formula, symmetry, method, remark, ΔE_f [eV atom⁻¹], experimental value
AlZnC, F4̄3m, MACE-MPA-0 (machine-learned potential), -, 0.60, -
Na3SbAs2I2, Fmm2, PBEsol+D3(BJ), doubtful: it includes the strain energy of another functional's geometry, -0.50, -
HgCd₄Se₅, R3m, PBEsol, -, -0.49, -
WTaS₄, P6̄m2, PBE, doubtful: it includes the strain energy of another functional's geometry, -0.98, -
Ti₃Zr₂N₅, Immm, PBE, -, -1.77, -
BiBaS₂F, P4/nmm, r2SCAN+D4, doubtful: it includes the strain energy of another functional's geometry, -2.00, -
Co₂OF₃, Imma, PBE+U, -, -2.02, -
Al₃PAs₂, P6₃mc, PET-OMat-S+D3(BJ) (machine-learned potential), -, -0.46, -
AlInSc₂O₆, R3, PW91, doubtful: it includes the strain energy of another functional's geometry, -3.06, -
Ti₃LiSe₆, P3̄m1, LDA, doubtful: it includes the strain energy of another functional's geometry, -1.26, -
TaSbSe₅, Cmcm, PBEsol, -, 0.02, -
TaTi₄C₅, R3̄m, PBE, -, -0.87, -
VTaSe₅, Pm, PBE, -, -0.43, -
Ga2SeS, R3m, PBE+D3(BJ), -, -0.64, -
PbPd₅Si, R3m, PBE, -, -0.30, -
Nb2SC MAX phase, P63/mmc, LDA, doubtful: it includes the strain energy of another functional's geometry, -1.05, -
HgCdTe2, Ima2, MACE-MPA-0 (machine-learned potential), -, -0.34, -
InGa2PAs2, I-4m2, r²SCAN, doubtful: it includes the strain energy of another functional's geometry, -0.42, -
NbBiBa₂O₆, P4/mmm, PBE, doubtful: it includes the strain energy of another functional's geometry, -2.31, -
SnTi₂PbO₆, P4/mmm, SCAN, -, -2.51, -
Cr2OSeI2, Pmm2, PBEsol, doubtful: it includes the strain energy of another functional's geometry, -0.70, -
CuRh₂, I4/mcm, LDA, doubtful: it includes the strain energy of another functional's geometry, 0.38, -
Ti₃CN₂, P3̄m1, PBE, -, -1.48, -
LaAlO3, P3m1, PW91, -, -2.87, "LaAlO3 (perovskite, R-3c): formation enthalpy -1801.6 kJ/mol (298 K)"